Computed values

crystal	symmetry	theory	total magnetic moment per atom [Bohr magnetons per atom]
Zn4Pt3Ni	Cmmm	r2SCAN meta-GGA	0.0